DFT results

According to r2SCAN, Y3Ni4P4 (Immm) has a formation energy from the elements of -1.1 eV atom⁻¹.
At the r2SCAN level, PrPtSi (I41md) shows a formation energy from the elements of -1.2 eV atom⁻¹.
At the HSE06 level, NaGeTaO5 (C2/c) shows a formation energy from the elements of -2.4 eV atom⁻¹.
According to r2SCAN, ThNi2Ge2 (I4/mmm) has a formation energy from the elements of -0.7 eV atom⁻¹.
At the r2SCAN level, CsHgScTe3 (Cmcm) shows a formation energy from the elements of -1.1 eV atom⁻¹.
At the r²SCAN+U level, Ba24Mn7AlO40 (I-4m2) shows a formation energy from the elements of -2.7 eV atom⁻¹.
According to r²SCANh, Cu16ScIn7Al8Se16S16 (P1) has a formation energy from the elements of -0.8 eV atom⁻¹.
According to r2SCAN, CeIr3Si2 (Imma) has a formation energy from the elements of -1.0 eV atom⁻¹.